{"compound": "tetragonal PbCd4Se2Te3", "space_group": "I-4m2", "method": "PBEsol", "mean electron mass [electron masses]": 0.16}
{"compound": "carbon dioxide phase III", "system": "-1.2% strain applied along the [100] axis", "method": "HSE06+D3", "mean electron mass [electron masses]": 0.71}
{"compound": "cubic ZrMnIrGe", "space_group": "F-43m", "method": "MS2", "theoretical smallest direct gap [eV]": 1.006}
{"compound": "C6Cl4S4", "space_group": "P21/c", "system": "-1.2% uniaxial strain along [001]", "method": "rVV10", "mean electron mass [electron masses]": 1.59}
{"compound": "monoclinic ferrocene (C10H10Fe)", "method": "HSE06+D3", "mean electron mass [electron masses]": 2.83}
{"compound": "CoPtIr2Ge2Si6", "space_group": "Pm", "system": "-3% biaxial strain in the (001) plane", "method": "MACE-MPA-0 (machine-learned potential)", "energy relative to the unstrained cell [meV/atom]": 13.51, "mean in-plane stress, positive in tension [GPa]": -4.658}
{"compound": "tetragonal Co3Pt2Pd2Ni", "space_group": "P-4m2", "method": "EAM (force field)", "elastic constant C44 [GPa]": 96.50, "Poisson's ratio (Hill average)": 0.368, "longitudinal speed of sound in a polycrystal [km/s]": 4.728, "transverse speed of sound in a polycrystal [km/s]": 2.159, "elastic Debye temperature [K]": 308.7}
{"compound": "trigonal In3AlNAs3", "space_group": "P3m1", "method": "MS-B86bl", "volume [Å³ per atom]": 24.1}
{"compound": "orthorhombic KAu2AsO4", "space_group": "I222", "method": "MACE-MPA-0 (machine-learned potential)", "volume [Å³ per atom]": 18.8}
{"compound": "rhombohedral PdCoSn6", "space_group": "R-3", "method": "optPBE-vdW", "theoretical band gap [eV]": 0.00}
{"compound": "tetragonal ordered LaPd2Sn1.5Si0.5", "space_group": "P-4m2", "method": "r²SCAN", "volume [Å³ per atom]": 21.7}
{"compound": "monoclinic Mn4Pd8MgGaBi2", "space_group": "C2/m", "method": "PBEsol", "density of states within about 0.4 eV of the Fermi level [states/eV per atom]": 0.448, "spin polarisation near the Fermi level [%]": -17.88, "shear modulus (Hill average) [GPa]": 22.89, "Young's modulus (Hill average) [GPa]": 64.79, "largest spin moment on one atom [μB]": 3.975, "Poisson's ratio (Hill average)": 0.415}